According to r2SCAN+rVV10, cubic ReO3 (remark: doubtful) has a density of states within about 0.4 eV of the Fermi level of 0.277 states/eV per atom.
At the optB88-vdW level, CoCdAs [P4/nmm] shows a density of states within about 0.4 eV of the Fermi level of 0.634 states/eV per atom, a spin polarisation near the Fermi level of -11.58 % and a largest spin moment on one atom of 0.647 μB.
At the GGA-PBEsol level, HfTi4Se10 [P-3m1] shows a density of states within about 0.4 eV of the Fermi level of 0.311 states/eV per atom.
According to PBE+D3(BJ), InGaNAs [P3m1] has a density of states within about 0.4 eV of the Fermi level of 0.308 states/eV per atom.
According to GGA-PBEsol, a neutral rhodium monovacancy (V_Rh) in MoRh [R-3m] (32-atom supercell under -1% (0001) biaxial strain ({111} of the parent cubic lattice)) has a density of states within about 0.4 eV of the Fermi level of 1.005 states/eV per atom.
According to vdW-DF-C09, rutile VO2 [P42/mnm] has a density of states within about 0.4 eV of the Fermi level of 0.549 states/eV per atom, a spin polarisation near the Fermi level of 80.59 % and a largest spin moment on one atom of 1.013 μB.
At the GGA-PBEsol level, Hf7ZrC8 [C2/m] shows a density of states within about 0.4 eV of the Fermi level of 0.145 states/eV per atom.
According to rSCAN, a substitutional tellurium impurity at the antimony site (Te_Sb) (next to 1 Ga and 3 In) in InGa2AsSb2 [P3m1] (1 out of 8) has a density of states within about 0.4 eV of the Fermi level of 0.114 states/eV per atom.
At the r²SCAN level, PtSeTe [P3m1] shows a density of states within about 0.4 eV of the Fermi level of 0.283 states/eV per atom.
According to GGA-PBE, Au2AgPd5In2 [Pm] has a density of states within about 0.4 eV of the Fermi level of 0.452 states/eV per atom.
At the PBE+D3(BJ) level, a substitutional lead impurity at the bismuth site (Pb_Bi) in anti-ThCr2Si2-type La2BiO2 (1 out of 5) shows a density of states within about 0.4 eV of the Fermi level of 0.209 states/eV per atom.
At the r²SCAN level, a substitutional chlorine impurity at the selenium site (Cl_Se) in a sheet of TaSe2 (12.5% Cl substitution) shows a density of states within about 0.4 eV of the Fermi level of 0.425 states/eV per atom.
At the r²SCAN level, a neutral palladium monovacancy (V_Pd) (site 2 of 2) in Pd6ZnPb [P4/mmm] (32-atom supercell) shows a density of states within about 0.4 eV of the Fermi level of 0.749 states/eV per atom.
At the GGA-PBE level, NiAl [P4/mmm] (-1% biaxial strain in the (001) plane) shows a density of states within about 0.4 eV of the Fermi level of 0.439 states/eV per atom.
At the rSCAN level, ZrN [P63/mmc] shows a density of states within about 0.4 eV of the Fermi level of 0.255 states/eV per atom.
At the PBE+rVV10L level, neutral antisite selenium on the sulfur sublattice (Se_S) in TaMoSSe3 [P3m1] (24-atom supercell) shows a density of states within about 0.4 eV of the Fermi level of 0.360 states/eV per atom.